First-principles data

- Cr3Si4 (space group I4/mmm), dilute Cu solute: r2SCAN E_sol(Cu) 1.00 eV, enthalpy of solution of Cu at saturation 1.01 eV, Cu impurity relaxation volume Ω_rel 0.1 Å3
- Ta2W4Mo (space group R-3m), dilute Cu solute: r2SCAN E_sol(Cu) 1.70 eV, enthalpy of solution of Cu at saturation 1.70 eV, Cu impurity relaxation volume Ω_rel -2.0 Å3, ΔH_sol(saturation) − ΔH_sol(elemental reference) 0.00 eV
- rock salt zirconium nitride (space group Fm3̄m, cubic), dilute solid solution of copper: r2SCAN E_sol(Cu) 1.37 eV, enthalpy of solution of Cu at saturation 1.37 eV, Cu impurity relaxation volume Ω_rel -2.0 Å3, ΔH_sol(saturation) − ΔH_sol(elemental reference) 0.00 eV
- V₈C₇ (space group P4₃32, cubic), dilute solid solution of copper: r2SCAN E_sol(Cu) 2.67 eV, enthalpy of solution of Cu at saturation 2.67 eV, Cu impurity relaxation volume Ω_rel 0.3 Å3, ΔH_sol(saturation) − ΔH_sol(elemental reference) 0.00 eV
- NbPt₂ (space group Immm, orthorhombic), dilute solid solution of copper: r2SCAN E_sol(Cu) 0.02 eV, enthalpy of solution of Cu at saturation 0.12 eV, Cu impurity relaxation volume Ω_rel -2.4 Å3, ΔH_sol(saturation) − ΔH_sol(elemental reference) 0.11 eV
- Zr₅BN₄ (space group I4/m, tetragonal), dilute solid solution of copper: r2SCAN E_sol(Cu) 1.69 eV, enthalpy of solution of Cu at saturation 1.86 eV, Cu impurity relaxation volume Ω_rel 5.9 Å3, ΔH_sol(saturation) − ΔH_sol(elemental reference) 0.18 eV
- orthorhombic MnCoSi (space group Pnma), dilute Cu solute: r2SCAN E_sol(Cu) 0.44 eV, enthalpy of solution of Cu at saturation 0.46 eV, Cu impurity relaxation volume Ω_rel 1.6 Å3, ΔH_sol(saturation) − ΔH_sol(elemental reference) 0.03 eV
- TaMo₅ (space group C2/m, monoclinic), dilute solid solution of copper: r2SCAN E_sol(Cu) 1.37 eV, enthalpy of solution of Cu at saturation 1.37 eV, Cu impurity relaxation volume Ω_rel -3.1 Å3, ΔH_sol(saturation) − ΔH_sol(elemental reference) 0.00 eV
- CaTa₂Ir₂ (space group I4/mmm, tetragonal), dilute solid solution of copper: r2SCAN E_sol(Cu) 0.50 eV, enthalpy of solution of Cu at saturation 0.57 eV, Cu impurity relaxation volume Ω_rel -6.3 Å3, ΔH_sol(saturation) − ΔH_sol(elemental reference) 0.07 eV
- ScHf₄N₄ (space group I4/m, tetragonal), dilute solid solution of copper: r2SCAN E_sol(Cu) 2.08 eV, enthalpy of solution of Cu at saturation 2.29 eV, Cu impurity relaxation volume Ω_rel -0.3 Å3, ΔH_sol(saturation) − ΔH_sol(elemental reference) 0.21 eV
- Hf4N3 (space group R3m), dilute Cu solute: r2SCAN E_sol(Cu) 1.82 eV, enthalpy of solution of Cu at saturation 2.03 eV, Cu impurity relaxation volume Ω_rel -1.3 Å3, ΔH_sol(saturation) − ΔH_sol(elemental reference) 0.21 eV
- TaMo₂ (space group Fmmm, orthorhombic), dilute solid solution of copper: r2SCAN E_sol(Cu) 1.25 eV, enthalpy of solution of Cu at saturation 1.25 eV, Cu impurity relaxation volume Ω_rel -4.4 Å3, ΔH_sol(saturation) − ΔH_sol(elemental reference) 0.00 eV
- Fe₅Ir₄ (space group I4/mmm, tetragonal), dilute solid solution of copper: r2SCAN E_sol(Cu) 0.03 eV, enthalpy of solution of Cu at saturation 0.03 eV, Cu impurity relaxation volume Ω_rel -0.5 Å3, ΔH_sol(saturation) − ΔH_sol(elemental reference) 0.00 eV
- Zr3Si2 (space group P4/mbm), dilute Cu solute: r2SCAN E_sol(Cu) 0.24 eV, enthalpy of solution of Cu at saturation 0.38 eV, Cu impurity relaxation volume Ω_rel 0.3 Å3, ΔH_sol(saturation) − ΔH_sol(elemental reference) 0.14 eV
- NbW₅ (space group Cmmm, orthorhombic), dilute solid solution of copper: r2SCAN E_sol(Cu) 1.81 eV, enthalpy of solution of Cu at saturation 1.81 eV, Cu impurity relaxation volume Ω_rel -4.8 Å3, ΔH_sol(saturation) − ΔH_sol(elemental reference) 0.00 eV
- Co₂₅Ni₄ (space group I4̄3m, cubic), dilute solid solution of copper: r2SCAN E_sol(Cu) 0.09 eV, enthalpy of solution of Cu at saturation 0.09 eV, Cu impurity relaxation volume Ω_rel 1.1 Å3, ΔH_sol(saturation) − ΔH_sol(elemental reference) 0.00 eV
- Hf₃VMn₈ (space group P3m1, trigonal), dilute solid solution of copper: r2SCAN E_sol(Cu) 0.09 eV, enthalpy of solution of Cu at saturation 0.37 eV, Cu impurity relaxation volume Ω_rel -0.3 Å3, ΔH_sol(saturation) − ΔH_sol(elemental reference) 0.28 eV
- Nb₈W₂Mo (space group C2/m, monoclinic), dilute solid solution of copper: r2SCAN E_sol(Cu) 0.49 eV, enthalpy of solution of Cu at saturation 0.52 eV, Cu impurity relaxation volume Ω_rel -3.0 Å3, ΔH_sol(saturation) − ΔH_sol(elemental reference) 0.03 eV
- Hf₆C (space group P3̄1m, trigonal), dilute solid solution of copper: r2SCAN E_sol(Cu) 1.59 eV, enthalpy of solution of Cu at saturation 2.05 eV, Cu impurity relaxation volume Ω_rel -8.9 Å3, ΔH_sol(saturation) − ΔH_sol(elemental reference) 0.46 eV
- Hf5CN4 (space group R-3m), dilute Cu solute: r2SCAN E_sol(Cu) 1.09 eV, enthalpy of solution of Cu at saturation 1.09 eV, Cu impurity relaxation volume Ω_rel -0.6 Å3, ΔH_sol(saturation) − ΔH_sol(elemental reference) 0.00 eV
- monoclinic Nb₆C₅, dilute solid solution of copper: r2SCAN E_sol(Cu) 2.05 eV, enthalpy of solution of Cu at saturation 2.05 eV, Cu impurity relaxation volume Ω_rel 7.5 Å3, ΔH_sol(saturation) − ΔH_sol(elemental reference) 0.00 eV
- Hf₈C₄N (space group R3̄m, rhombohedral), dilute solid solution of copper: r2SCAN E_sol(Cu) 1.67 eV, enthalpy of solution of Cu at saturation 2.20 eV, Cu impurity relaxation volume Ω_rel 9.8 Å3, ΔH_sol(saturation) − ΔH_sol(elemental reference) 0.54 eV
- Co7Ni2 (space group P-31m), dilute Cu solute: r2SCAN E_sol(Cu) 0.27 eV, enthalpy of solution of Cu at saturation 0.27 eV, Cu impurity relaxation volume Ω_rel 1.2 Å3, ΔH_sol(saturation) − ΔH_sol(elemental reference) 0.00 eV
- Hf₆Al₂N (space group Fm3̄m, cubic), dilute solid solution of copper: r2SCAN E_sol(Cu) 0.42 eV, enthalpy of solution of Cu at saturation 0.92 eV, Cu impurity relaxation volume Ω_rel -2.5 Å3, ΔH_sol(saturation) − ΔH_sol(elemental reference) 0.51 eV